1. B₅PAsSb₃ in R3m, rhombohedral: DFT (PBEsol) volume 15.7 Å³ per atom
2. Na₂AgCl₃ (sodium silver chloride) in Immm, orthorhombic, -2% (001) biaxial strain: PBEsol+D3(BJ) computed band gap 2.34 eV